First-principles data

| Compound | Space group | Case | Functional | Remark | Result |
|---|---|---|---|---|---|
| bromine transfer from adsorbed CH₃Br to the Si-terminated HfSi(210) surface (b < c < a setting) to form adsorbed CH₃ | - | - | harmonic transition-state theory on RPBE//rev-vdW-DF2 | - | log10 of the forward rate constant in s⁻¹ (200 °C) 4.6; log10 of the forward rate constant in s⁻¹ (300 °C) 6.0; log10 of the forward rate constant in s⁻¹ (400 °C) 7.0; log10 of the backward rate constant in s⁻¹ (300 °C, per site at unit coverages) -2.1; log10 of the reaction probability per collision from the gas (300 °C) -6.9 |
| amorphous oxide of Ga and Zn in the atomic ratio 1:2 | - | Zn atom (bonded to 4 O; 2.66 Å from the defect) at interstitial H (charge -1; as a hydroxyl; nearest metals Ga at 2.5 Å, Zn at 2.6 Å, Zn at 2.7 Å, Zn at 2.8 Å and Ga at 2.8 Å) | r2SCAN | such values missed their lab check; a learned potential made the glass; metals trap two of the electrons, and in HSE06 such forms are almost never as stable as charge +1 | quadrupole coupling C_Q of ⁶⁷Zn 15.7 MHz; field-gradient asymmetry η 0.29 |
| OsOF₅ crystal | - | molecular crystal, Pna2₁ (No. 33), 4 formula units per cell | rev-vdW-DF2 | this method missed its lab check on differences between like compounds; this functional's sublimation energies depend on the pseudopotentials | static sublimation energy (no vibrations) 47.0 kJ/mol; sublimation enthalpy at 298 K 41.9 kJ/mol; energy to separate the crystal into unrelaxed molecules 47.4 kJ/mol; energy change of a free molecule on relaxing from its shape in the crystal -0.4 kJ/mol |
| monoclinic HfO₂ | - | Nb dopant on a Hf site neighboring an In dopant on a Hf site (NbHf–InHf), net magnetization 1 μB (q = -1), 2 μB (q = -2), metastable geometry for q = -1 | r2SCAN | the pair isn't bound at some charges; such barriers missed their lab check, and real ones can be far lower | classical capture barrier from the configuration-coordinate curves (electron capture at charge -1) 0.01 eV; Marcus capture barrier (electron capture at charge -1) 0.01 eV |
| (1̄11)-oriented monoclinic ZrO₂ with a bare surface | - | band of the Hf-O stretch of O bonded to Hf and two Zr (mixed with the skeletal bend at Zr bonded to seven O; one mode per cell) at the reacting site before the step HfCl3* → HfCl2* + Cl* (earlier: HfCl4 dissociates at its bond to Cl), cell area 1.3 nm² | rev-vdW-DF2 | such values missed their lab check in r2SCAN+rVV10 | harmonic wavenumber 659 cm-1 |
| transition state of the gas-phase reaction MoH2Cp2 + Si(NH2)(OSiH3)3 → MoH(NHSi(OSiH3)3)Cp2 + H2 | - | singlet path; second reactant: a molecular model of an amino group on oxide; surface modeled: silicon oxynitride | ωB97X-D3(BJ) | - | magnitude of the imaginary frequency 1134 cm-1; Mo-H distance (additional bond between the two reactants) 1.91 Å; Mo-H Mayer bond order (additional bond between the two reactants) 0.28; total Hirshfeld charge on the first reactant's atoms 0.20 e |
| bcc Ta | - | vacancy neighboring a substitutional Co impurity (VTa–CoTa), lowest-energy structure on the migration pathway | r2SCAN | - | local moment on the solute 1.3 μB; change in the total moment from the defect 0.3 μB |
| HfB₂ | P6/mmm | interstitial Cl (Clᵢ), lowest-energy site, Cl referenced to HCl with H₂ as by-product | RPBE on rescaled r²SCAN geometries | not checked against measurements | solution energy (without zero-point energy) 13.05 eV; solution energy (with zero-point energy from r2SCAN) 13.11 eV |
| Ag | Fm3̄m | free-standing 1.19 nm thick (111) film, slab of 5 atomic layers, ordered O adlayer (6.9 atoms/nm²) on the top surface | PBEsol on rescaled r²SCAN geometries | this method missed its lab check on elements' work functions | work function (mean of the top and bottom faces) 5.53 eV |
| clean (110)-oriented GaAs surface | - | O atom (bonded to O, and to 2 Ga of the surface) of intact adsorbed O2, coverage = 0.74/nm2 | HSE06 ΔSCF on r²SCAN+rVV10 geometries | its lab check passed, but had no case like this; a bond of the surface opens; less sure, as electrons probably drifted into a level that the hole pulls down | core-level O 1s binding energy (from the vacuum level of the adsorbate-free surface, calibrated to one measured line) 536.67 eV |
| unfunctionalized AlN(101̄0) | - | ordered monolayer of the phosphonic acid C11H26NO3P (R-PO(OH)2 → RPO3H* + H*, R = 11-aminoundecyl, H* on a surface anion) | r²SCAN+rVV10 on rev-vdW-DF2 geometries | this kind of calculation missed its lab check; at one density or more, protons moved, so the layer isn't quite the equation's product; at one density or more, the molecules pull a cation off the surface, and may etch it | packing density with the lowest energy per molecule (out of 2.59, 3.24 and 4.32) 3.24 molecules/nm² |
| chlorinated α-Al2O3(0001), with 5.1 terminal Cl and 5.1 bridging OH per nm² | - | reaction O-H* + HfCl4 → O-HfCl3* + HCl (first ligand exchange), 1.37 nm² cell | transition-state theory on HSE06-D3(BJ)//r²SCAN+rVV10 | r2SCAN+rVV10 missed its lab check on barriers | log10 of the rate of crossing the barrier in s⁻¹ (from the gas at 1 Torr, per free site, 100 °C) -18.5; log10 of the rate of crossing the barrier in s⁻¹ (from the gas at 1 Torr, per free site, 200 °C) -14.6; log10 of the rate of crossing the barrier in s⁻¹ (from the gas at 1 Torr, per free site, 300 °C) -12.0; log10 of the rate of crossing the barrier in s⁻¹ (from the gas at 1 Torr, per free site, 400 °C) -10.1; log10 of the rate constant of crossing the barrier in s⁻¹ (from the adsorbed state, 100 °C) -12.1; log10 of the rate constant of crossing the barrier in s⁻¹ (from the adsorbed state, 200 °C) -6.9 |
| the aqueous cleavage of the Si-N bond of Si(OSiH3)(NH2)2-NHSiH3 (a cluster model of silicon oxynitride) by F⁻ with NH4⁺ | - | 3 further explicit waters, etchant at 1 mol/L, its parts already together, associative path | PBE0-D3(BJ)/SMD//B3LYP-D4 | this method missed its lab check | Gibbs energy of the reactant complex relative to the separated reactants (25 °C) 12.3 kJ/mol; Gibbs energy of the first transition state relative to the separated reactants (Si-F forms, 25 °C) 44.2 kJ/mol; Gibbs energy of the first intermediate relative to the separated reactants (adduct, 25 °C) 22.7 kJ/mol; Gibbs energy of the second transition state relative to the separated reactants (H transfer, 25 °C) 39.9 kJ/mol; Gibbs energy of the second intermediate relative to the separated reactants (adduct, 25 °C) 23.2 kJ/mol; Gibbs energy of the third transition state relative to the separated reactants (Si-N breaks, 25 °C) 32.9 kJ/mol |
| amorphous Ga-Zn oxide (Ga:Zn = 1:5) | - | Zn atom (bonded to 4 O; 2.59 Å from the defect) at an O vacancy with one H 2.1 Å away (charge -1; as H on metal; the missing O was bonded to 1 Ga and 2 Zn; the metals nearest to the vacant site are Ga at 1.4 Å, Zn at 1.7 Å, Zn at 1.7 Å, Zn at 2.9 Å and Ga at 3.2 Å) | HSE06 on r²SCAN geometries | such values missed their lab check; a learned potential made the glass; metals trap two of the electrons, and in HSE06 such forms are almost never as stable as charge +1 | quadrupole coupling C_Q of ⁶⁷Zn -17.9 MHz |
| hexagonal La₂O₃ | - | Ti dopant on a La site (TiLa), spin-polarized, total moment 0 μB at charge state -1 and 1 μB at charge state -2 | DD-r²SCAN | the spin is unsure; a lower electronic state was found | transition level above valence band (-1/-2) 5.29 eV; transition level below conduction band (-1/-2) 0.74 eV |
| NH₂/H-terminated Si(100)-(2×1) (one of each per dimer, all NH₂ on one side of the row) | - | etch step (*Si)2(*SiH)Si(NH2) + HBr(g) → (*Si)(*SiH)SiBr(NH2) + *SiH (HBr breaking the Si-Si back bond), 1.18 nm² surface cell | RPBE//r²SCAN+rVV10 | not checked against measurements | reaction energy (from the separated reactants to the product, at the best site found) 0.29 eV |
| one tantalum atom incorporated on the silicon sublattice of CoSi₂ at 3.8 Å below the Co/Si-terminated (110) face | - | - | rev-vdW-DF2 | this method missed its lab check on pure metals | substitution energy (Ta taken from solid Ta, Si returned to solid Si) 0.50 eV |
| reaction Mo(PhEt)2* → Mo(PhEt)* + PhEt* on Mo(110) | - | PhEt: ethylbenzene | harmonic transition-state theory on r²SCAN+rVV10//rev-vdW-DF2 | the same calculation in rev-vdW-DF2 missed its lab check on barriers; an adsorbate's ring lies on the surface, and has nearly left its metal; the path may rise further; only an estimate, as no saddle converged | log10 of the backward rate constant in s⁻¹ (300 °C, per site at unit coverages) -28.1 |
| clean anatase TiO₂(101) surface | - | ordered monolayer of the carboxylic acid C12H22O2 (R-COOH → RCOO* + H*, R = undec-10-enyl, H* on a surface anion), 5.17 molecules/nm², 2 per cell | rev-vdW-DF2 | not checked against measurements | reaction energy per molecule (from the uncoated surface and the gas, negative if favourable) -1.95 eV; reaction energy per area (from the uncoated surface and the gas, negative if favourable) -10.1 eV/nm² |
| amorphous In-Ga-Zn oxide (In:Ga:Zn = 4:1:1) | - | O atom (bonded to 2 In and 1 Ga; 3.15 Å from the defect) at an O vacancy holding one H (charge +1; as H on metal; the missing O was bonded to 4 In; nearest metals In at 2.1 Å, In at 2.3 Å, In at 2.5 Å, In at 2.6 Å and Ga at 3.3 Å) | LAK on r²SCAN geometries | such values missed their lab check; a learned potential made the glass | quadrupole coupling C_Q of ¹⁷O 4.74 MHz |
| ordered Hf₀.₅Zr₀.₅O₂ | Pc | O vacancy neighboring a La dopant on a Hf site (VO–LaHf), polar orthorhombic phase, Hf and Zr in alternate (001) planes, charge +2, spin 1/2, on the O site with 2 Hf and 1 Zr at a mean 2.11 Å, about C1 symmetry, nucleus: O with 1 Hf at 2.01 Å, 1 Zr at 2.15 Å and 1 La at 2.46 Å, 2.33 Å from the atom with the most spin | DD-PBE0 on HSE06 geometries | the defect's images may have set the spin's place | isotropic ¹⁷O hyperfine coupling a -37.4 MHz; axial ¹⁷O hyperfine coupling b (A∥ = a + 2b) -50.8 MHz; quadrupole coupling eQVzz/h of ¹⁷O -5.04 MHz; net spin on the atom (in its Voronoi cell) 0.312 electrons |
| 3C-SiC | F4̄3m | P dopant on a Si site neighboring a C antisite on the Si site (PSi–CSi), 3C polytype, charge +1, Cs symmetry, local vibrational mode: the 4th highest of 6, mostly of atoms other than the defect's C and P, in a phonon gap | r2SCAN | - | share of the mode's kinetic energy (on a C 1.81 Å from the defect's P, the lower in share of 2 such) 0.02 |
| gaseous Co2(CO)8 | - | name: dicobalt octacarbonyl | ωB97M-V//ωB97X-D3(BJ) | spin-contaminated | Co 3d share of the extra electron's orbital in the relaxed anion 62 %; C 2s share of the extra electron's orbital in the relaxed anion 17 %; C 2p share of the extra electron's orbital in the relaxed anion 12 %; O 2p share of the extra electron's orbital in the relaxed anion 6 %; root-mean-square radius of the extra electron's orbital in the relaxed anion 1.7 Å |
| amorphous InGaZnO₄ cooled from the melt at 3 K/ps | - | O atom (bonded to 2 In and 2 Ga; to 2 In and 1 Ga without the defect; 3.41 Å from the defect) at an O vacancy with one H 4.4 Å away (charge +1; as H on metal; the missing O was bonded to 2 Ga and 1 Zn; the metals nearest to the vacant site are Ga at 1.8 Å, Ga at 2.0 Å, Zn at 2.7 Å, Zn at 2.9 Å and Zn at 3.2 Å) | LAK on r²SCAN geometries | such values missed their lab check; a learned potential made the glass | quadrupole coupling C_Q of ¹⁷O -2.26 MHz |